[HSEsol] VGe2(100) (#139), 6.5 Å thick film: computed Eg = 0.00 eV